{"compound": "titanium(IV) carbide", "space_group": "Fm-3m", "system": "Si diffusing by the vacancy mechanism, on C's site, paired with a vacancy of C", "method": "r2SCAN", "remark": "not checked against measurements; activation energies built on it missed their lab check", "migration barrier in all three dimensions [eV]": 2.20, "highest saddle-point energy for solute jumps, relative to the most stable solute–vacancy pair [eV]": 1.51}
{"compound": "monoclinic hafnium(IV) oxide", "space_group": "P21/c", "system": "interstitial Cu (Cu_{i}) diffusion, path: the lowest for long-range travel, charge +2", "method": "r2SCAN", "remark": "not checked against measurements", "migration energy ΔEm [eV]": 3.15}